Computed values

ωB97X-D3(BJ) gives gaseous Al(CH3CH(CH3)O)(GeH2CH3)(CH3) a μ of 0.69 D.
r2SCAN+rVV10 predicts that the reaction B(C2H5)3(g) + H* → B(C2H5)2* + C2H6(g) (exchange with a surface group; the molecule's C atom bonds to the surface group's H atom, and the rest of the molecule stays on the surface) at a surface N atom on H-terminated GaN(0001̄) (H adatoms at 0.75 per surface atom, 1.05 nm² cell) has a ZPE contribution to the surface reaction barrier Ea, referenced to the adsorbed reactant of -0.09 eV, a ΔE_ZPE of the TS with respect to the separated reactants of -0.11 eV, a zero-point vibrational contribution to ΔE_ads in the pre-reaction state of -0.02 eV and a zero-point energy correction to the reaction energy from the separated reactants to the separated products of -0.03 eV.
ωB97M-V/SMD//B3LYP-D4 with no outer waters predicts that [Sn(C₆H₄O₇)(H₂O)]2- in aqueous media (distorted seesaw, singlet, ligand bound by 1 alcohol O and 2 carboxyl O; ligand, in any protonation state: citrate) has a highest occupied orbital eigenvalue εH of -9.048 eV, a LUMO energy (may be a diffuse state) of 0.870 eV, a solvation energy from a continuum solvent model of -779.5 kJ/mol and an electric dipole moment with respect to the center of mass of 15.36 D.
r2SCAN with semicore states gives an O atom (bonded to 3 Ga at 1.86 to 1.91 Å) (the higher in coupling of 2 such) in amorphous ternary oxide containing indium and gallium in a mole ratio of 1 to 5 (pristine structure from quench run 8) (remark: such values missed their lab check; a learned potential made the glass) a C_Q(¹⁷O) of 6.44 MHz.
LAK on r2SCAN geometries gives an O atom (bonded to 1 In, 1 Ga and 2 Zn; 2.90 Å from the defect) at an O vacancy (charge +2; the missing O was bonded to 2 Ga and 1 Zn; nearest metals Ga at 2.0 Å, Zn at 2.1 Å, Zn at 2.7 Å, Ga at 3.2 Å and Ga at 3.2 Å) in non-crystalline In–Ga–Zn oxide with [In]:[Ga]:[Zn] = 2:3:1 (remark: such values missed their lab check; a learned potential made the glass; includes a lasting rearrangement of the glass) a C_Q(¹⁷O) of 3.27 MHz.
ωB97X-D3(BJ) predicts that gaseous MgCp2(OH2)⁻ (doublet, rearranged, anion of: aquabis(cyclopentadienyl)magnesium) (remark: more diffuse functions might bind the anion more) has a Mg Hirshfeld charge of 0.38 e and a Hirshfeld spin on Mg of 0.20.
B3LYP-D4/C-PCM with no outer waters gives aqueous [Cr(C2H4NO2)2(H2O)2]⁺ (octahedral, quartet, ligand bound by 2 amine N and 2 carboxyl O; ligand, in any protonation state: glycinate) a Cr–O(carboxyl) bond length of 1.935 Å, a Cr–N(amine) bond length of 2.078 Å and a Cr–OH2 bond length of 2.049 Å.
optB88-vdW//rev-vdW-DF2 gives *Co(CH₂CHCH₂)(CO)₃ + *H → *Co(CO)₃ + *CH₃CHCH₂ on Co(0001) (remark: the same calculation in rev-vdW-DF2 missed its lab check; a ligand is bound by another atom than usual) a ΔE‡ from the separately adsorbed reactants of 1.18 eV.
r2SCAN with HSE06 band edges predicts that chromium on the aluminum site (Cr_Al) in Al₇BN₈ in Cm, no. 8 (chemically ordered alloy, 4b site, 4 N neighbors, mean bond length 1.90 Å) (remark: less sure for a partly filled d or f shell; the host's gap may be too narrow; this method missed its lab check) has a (2+/+) defect level above the top of the valence band of 1.24 eV, a (2+/+) defect level below the bottom of the conduction band of 3.84 eV, a (+/0) defect level above the top of the valence band of 2.80 eV, a (+/0) defect level below the bottom of the conduction band of 2.28 eV, a (0/-) defect level above the top of the valence band of 3.60 eV and a (0/-) defect level below the bottom of the conduction band of 1.49 eV.
DFT-LDA predicts that cation-codoped polar orthorhombic ZrO₂ containing Mg (6.25% of cation sites) and Ta (12.5% of cation sites) (zero pressure, single Zr₂₆Ta₄Mg₂O₆₄ SQS realization, uniform (no nucleation or domain walls) switching via Pbcm with through-plane O displacement past the cations) (remark: not checked against measurements) has a switching barrier Eb of 137.9 meV per formula unit, a reaction energy of polarization switching, E_final − E_initial, without dopant rearrangement of 4.5 meV per formula unit and a switched charge density along c divided by two (Ps) of 68.3 μC cm⁻².
DFT (PBEsol) gives W randomly substituted for Rh in Rh (elemental rhodium) in Fm3̄m, no. 225 (2.9 defects per 100 lattice sites) a density of states at the Fermi level of 1.2 states/(eV atom).
ωB97X-D3(BJ) gives gaseous Se(tBu)2⁻ (doublet, in loosely held pieces, anion of: bis(tert-butyl)selenium) (remark: the ion is at best metastable) a Se Hirshfeld charge of -0.52 e and a Hirshfeld spin on Se of 0.01.
r2SCAN+rVV10 predicts that a C atom (in C8H23N4Ta; bonded to 3 H and N; one of 7 alike) of the adsorbed product of the step O-Ta(NMe2)4* + H → O-Ta(NMe2)3(NMeCH2)* + H2 (earlier: Ta(NMe2)5 binds at O-H and loses NMe2 as HNMe2) on α-cristobalite SiO₂(101) surface with 4.9 single silanol groups per nm² (θ = 0.61 nm⁻²) (remark: the product may have lower forms) has a shortest C–H bond length of 1.09 Å, a largest bond length d(C–H) of 1.10 Å, a bond length d(C-N) of 1.46 Å and a height above the topmost non-hydrogen atom of the adsorbate-free surface of 2.7 Å.
DFT (PBEsol) gives zinc blende GaN with Ca on 25% of the cation sites and Sn on 25% of the cation sites (stress-free, one quasi-random Ga24Ca12Sn12N48 cell) (remark: not checked against measurements) a total energy relative to the wurtzite structure of 50.8 meV per formula unit.
harmonic transition-state theory on rev-vdW-DF2 gives the reaction Al(N(CH3)2)2(dmap)* → Al(N(CH3)2)2* + dmap* on Al-terminated NiAl(100) (dmap: 1-dimethylamino-2-propoxide) (remark: this method missed its lab check on barriers) a log10 of the forward rate constant in s⁻¹ at 200 °C of 8.8, a log10 of the forward rate constant in s⁻¹ at 300 °C of 9.6, a log10 of the forward rate constant in s⁻¹ at 400 °C of 10.1, a log₁₀(k_−1/s⁻¹), reverse step, per site with θ = 1 for each reacting adsorbate, T = 300 °C of 6.8 and a log10 of the reactive sticking coefficient at 300 °C of 0.0.
optB88-vdW//rev-vdW-DF2 gives the reaction Ru(chd)(CO)3* → Ru(cyclo[CH2CHCHCHCHCH])(CO)3* + H* on Ru(10-11) (chd: 1,3-cyclohexadiene) (remark: this method puts whole depositions too far uphill; an adsorbate's ring lies on the surface, and has nearly left its metal) a reaction energy E_rxn, non-interacting separate adsorbates of -0.80 eV.
r2SCAN meta-GGA gives TaAl₃ (tantalum trialuminide) in I4/mmm, no. 139 (D0₂₂, strain along the (001) normal only, in-plane cell frozen) (remark: past the first instability in r2SCAN) an in-plane normal stress along [100] at maximum stress (tension positive) of 5.19 GPa, a tension-positive in-plane direct stress at right angles to [100] at the highest stress reached of 5.19 GPa, a shortest Ta–Al bond length at peak stress among bonds present in the unstrained crystal of 2.71 Å, a d_max(Ta–Al) at peak stress over pairs that are neighbors at zero strain of 3.26 Å, a smallest aluminum–aluminum separation at maximum stress between atoms that were neighbours at zero strain of 2.71 Å and a maximum Al-Al distance at maximum stress among pairs that are neighbors at zero strain of 3.26 Å.
r2SCAN meta-GGA gives antimony on the aluminum site (Sb_Al) in AlSc in Pm3̄m, no. 221 (remark: not checked against measurements) a heat of solution of antimony (references: bulk Sb and bulk Al) of 0.30 eV.
rev-vdW-DF2//r2SCAN+rVV10 predicts that the reaction H2O(g) → O(surface) + H2(g) on 4H-SiC(0001̄) surface with every top C atom bearing one H, once 24.4 O/nm² have been adsorbed (0.98 nm² slab cell) (remark: r2SCAN+rVV10 missed its lab check on metals; a rebuilt layer, which a real surface needn't reach; on the hexagonally stacked one of this polytype's two terraces) has a mean reaction energy between zero coverage and this coverage of -0.61 eV.
r2SCAN with half a core hole predicts that an O atom (neighbours Zn at 1.97 Å (which has 4 O), Zn at 1.98 Å (4 O), Zn at 2.00 Å (3 O), In at 2.14 Å (5 O); 3.66 Å from the defect) at an O vacancy (charge 0; the missing O was bonded to 1 In and 3 Zn; nearest metals Zn at 1.6 Å, Zn at 1.7 Å, In at 2.2 Å, Zn at 2.6 Å and Zn at 3.1 Å) in amorphous ternary oxide containing indium and zinc in a mole ratio of 1 to 5 (1 eV broadening, energies calibrated against the measured ZnO peak) (remark: such values missed their lab check; a learned potential made the glass) has an O K-edge absorption onset at a cross section of 0.25 Mb of 531.27 eV, an E_centroid (O K-edge XAS, 528–548 eV) of 538.98 eV, an oxygen K-edge absorption peak energy (1st of 4 peaks) of 532.4 eV, an energy position of oxygen K-edge XANES peak 2 of 4 of 536.3 eV, an energy of the 3rd of 4 absorption maxima at the oxygen K edge of 539.4 eV and an energy position of peak 4 of 4 in the O K-edge X-ray absorption near-edge structure of 544.7 eV.
optB88-vdW//rev-vdW-DF2 predicts that surface decomposition of CH₃NCH₂* to CH₃NCH* + H* on the Si termination of Mo₅Si₃(110) (remark: not checked against measurements) has a reaction energy E_rxn, non-interacting separate adsorbates of 0.17 eV.
r2SCAN+rVV10 predicts that the N-decorated V_O near the interface between amorphous Al₂O₃ and monolayer MoS₂ (depth in a-Al₂O₃ = 1.5 Å, relative to interface 1) (remark: one site in one model; the same calculation in HSE06 missed its lab check) has an energy separation from the monolayer MoS₂ VBM up to the (0/-1) transition level of 1.58 eV.
HISS gives the tungsten–vacancy complex (W_Hf–V_O) in monoclinic hafnium(IV) oxide in P2₁/c, no. 14 (at the O site with 4 Hf neighbors (average distance 2.20 Å), spin moment 1 μB in the +1 charge state and 2 μB in the 0 charge state) (remark: such barriers missed their lab check, and real ones can be far lower) a classical thermal barrier for electron capture from the 1D configuration-coordinate model, starting charge state +1 of 0.59 eV and a nonradiative electron capture barrier in the Marcus approximation, charge state +1 before capture of 0.57 eV.
HSE06 on r2SCAN geometries predicts that an O atom (bonded to 4 Zn; 2.90 Å from the defect) at interstitial H (charge -1; as a hydroxyl; nearest metals Zn at 2.4 Å, Zn at 2.5 Å, Zn at 2.6 Å, Zn at 2.6 Å and Zn at 2.8 Å) in amorphous ternary oxide containing gallium and zinc in a mole ratio of 1 to 5 (remark: such values missed their lab check; a learned potential made the glass; it may ionize in a larger cell; metals trap two of the electrons, and in HSE06 such forms are almost never as stable as charge +1; includes a lasting rearrangement of the glass) has a C_Q(¹⁷O) of -1.35 MHz.
DD-PBE0 on HSE06 geometries gives a platinum interstitial (Ptᵢ) in GaAs (gallium monoarsenide) (charge +1, spin 1/2, about C1 symmetry, nucleus: As with 4 Ga at 2.46 to 2.54 Å and 1 Pt at 2.62 Å, 4.28 Å from the atom with the most spin) a quadrupole coupling constant e²qQ/h of ⁷⁵As of 63.0 MHz and a ∫(ρ↑ − ρ↓) dV over the atom's Voronoi cell of 0.043 electrons.
RPBE gives a single Ta adatom on Ir(100) (remark: the same calculation in r2SCAN+rVV10 missed its lab check on barriers) an activation energy for adatom hopping along the easiest direction of 1.457 eV and an Ea (exchange mechanism, adatom with surface atom) of 1.119 eV.
PBEsol on r2SCAN geometries predicts that vacancy-assisted titanium migration in W (wolfram) in Pm3̄n, no. 223 (substitutional on the W site, paired with V_W) (remark: the same calculation in r2SCAN missed its lab check on differences between solutes) has an activation energy of diffusion with equilibrium vacancies of 6.63 eV and an extrinsic diffusion activation energy (fixed vacancy concentration) of 2.88 eV.
PBEsol on HSE06 geometries gives the carbon–yttrium complex (C_O–Y_Al) in alpha-aluminum(III) oxide in R3̄c, no. 167 (charge 0, spin 1, about C1 symmetry, nucleus: Al with 5 O at 1.85 to 2.03 Å and 1 C at 1.93 Å, 1.93 Å from the atom with the most spin) a ²⁷Al quadrupolar coupling constant of -11.7 MHz and a ∫(ρ↑ − ρ↓) dV over the atom's Voronoi cell of 0.013 electrons.
HSE06 hybrid DFT predicts that the platinum–oxygen complex (Pt_Si–Oᵢ) in Si (elemental silicon) (overall spin moment 1 μB when the defect charge is +1, 0 μB when it is 0) (remark: such barriers missed their lab check, and real ones can be far lower) has a nonradiative electron capture barrier in the Marcus approximation, charge state +1 before capture of 1.82 eV, a ΔEb for hole capture, q = 0 (classical, from potential energy curves along the configuration coordinate) of 0.00 eV and a Marcus barrier for hole capture in charge state 0 of 0.00 eV.
HSE06-D3(BJ)//r2SCAN+rVV10 predicts that the reaction Al(CH3)2* → AlCH3* + CH3* (decomposition of an adsorbed fragment; the group's CH3 moves to a surface Ga atom that is bonded to its site, and its Al atom bonds to a surface P atom that is two bonds from its site) at two bonded surface atoms (Ga-CH3 and P-Al(CH3)2) on (110)-oriented GaP surface, otherwise free of adsorbates (A_cell = 1.25 nm²) (remark: r2SCAN+rVV10 missed its lab check on barriers; the surface rearranged as it relaxed) has a forward barrier relative to the initial state of the path of 0.38 eV and a ΔE‡_rev of 0.21 eV.
HSE06-D3(BJ)//r2SCAN+rVV10 with a ωB97M-V cluster correction gives the etch step (*Ge)GeH3 → *GeH + GeH2(g) (GeH2 leaving; once the site has reacted with 2 H2) on Ge(111):H (1 H per top Ge) (A_cell = 1.25 nm²) (remark: r2SCAN+rVV10 missed its lab check on barriers; a lower path may exist; the products lie above the transition state; the saddle covers only part of the step) an activation barrier of 1.75 eV and a max(E_later − E_earlier) over all pairs of states on the reaction pathway, desorption included of 1.78 eV.
HSE06 hybrid DFT gives Cl on O's site in amorphous In-Zn oxide (In:Zn = 1:2) (mean over sites) (remark: a learned potential made the glass; not checked against measurements; the sites that gave a value needn't be typical) an incorporation energy of ½Cl₂ into the O vacancy (initial charge +2, final charge +1, Fermi energy at the CBM, negative if exothermic) of -1.99 eV.